DFT results

Within LDA, a 2D slab of GeGaSbTe₄ (No. 160) (1-layer) (remark: doubtful) is found to have an electron work function of 5.1 eV. The (100) facet of In₂AlNSb₂ (No. 119) (8.2 Å thick) was studied in LDA, where its electron work function equals 4.4 eV. Within PBEsol, the (110) facet of bcc tungsten (11.2 Å thick) is found to have an electron work function of 4.8 eV. In the lab, it shows a work function of 5.25 eV ((110) face, clean surface before Cs exposure). The (001) facet of Cu (copper) (No. 225) (5.5 Å thick) was studied in PBE, where its electron work function equals 4.6 eV. Experimentally, the (001) surface of Cu (Fm-3m) has a work function of 4.6 eV (single crystal, (001) face). The (010) surface of Pt2GeSi (P21/m) (5.5 Å film) was studied in optB88-vdW, where its electron work function equals 4.9 eV. Within BLYP, the (111) surface of LiCd (Fd-3m) (11.2 Å film) is found to have an electron work function of 2.7 eV. The point defect Sn_P in a sheet of P (phosphorus) (site fraction 1/32) was studied in r2SCAN (remark: doubtful), where its electron work function equals 6.0 eV. The (11-20) surface of TiNiSi4 (R-3m) (3.6 Å film) was studied in LDA, where its electron work function equals 4.4 eV.